DFT results

W6IrAl [Pm-3] was studied in AM05, where its mean atomic volume equals 15.1 A^3/atom.

Within SevenNet-0 (machine-learned potential), ZnAlInO4 [Imma] is found to have a S-wave velocity of the polycrystalline material of 3.406 km s⁻¹ and a Debye temperature from elastic constants of 502.4 K.

Within PET-OMat-S (machine-learned potential), WRuIr2 [P4/mmm] is found to have a heat of formation of -0.27 eV per atom.

double perovskite Ba2MgWO6 was studied in DFT-LDA, where its average electron effective mass equals 1.04 m0.

Within PBEsol+D3(BJ), RbCdP [P6_3/mmc] is found to have a lowest optical-branch frequency at the BZ center (negative for an imaginary mode) of 48.78 cm⁻¹.

Within r2SCAN+SOC, ScCoIr2B2 [Cccm] (+1% biaxial strain in the (010) plane) is found to have an electronic density of states near the Fermi level (within about 0.4 eV) of 0.416 states/eV per atom, an elastic strain energy of 3.300 meV per atom and a mean in-plane stress σ_∥ (positive = tensile) of 4.363 GPa.

Within GGA-PBEsol, MgAuIn [F-43m] is found to have a mean atomic volume of 22.1 A^3/atom.

AlSbO4 [P2_1] was studied in MACE-MPA-0 (machine-learned potential), where its heat of formation equals -2.03 eV per atom.

Within PET-OMat-S (machine-learned potential), CdMg4S4Se [I-4m2] (-1.5% biaxial strain in the (110) plane) is found to have an elastic strain energy of 1.782 meV per atom and a mean in-plane stress σ_∥ (positive = tensile) of -0.791 GPa.

Within HISS, Ta5V [Cmmm] (+2.25% biaxial strain in the (010) plane) is found to have a calculated VBM–CBM gap of 0.00 eV.

Within r²SCAN, Ga2AlN2P [P3m1] (+1% biaxial strain in the (11-20) plane) is found to have a lattice strain perpendicular to the (11-20) planes of -0.609 %.

CsCdTlCl6 [P312] was studied in HSE, where its lowest optical-branch frequency at the BZ center (negative for an imaginary mode) equals 42.28 cm⁻¹.

CdSnSiO5 [C2/c] (at 8 GPa) was studied in HSE (remark: without LO-TO splitting), where its top zone-centre optical mode equals 1004 cm⁻¹.

Within GGA-PBEsol, FrCsAgTlCl6 [F-43m] (remark: without LO-TO splitting) is found to have a top zone-centre optical mode of 225 cm⁻¹.

Within HSE, Sc2GeSb [R-3m] is found to have a bulk elastic modulus of 75 GPa.

AgYTe2 [R3m] was studied in HSE03, where its average electron effective mass equals 2.03 m0.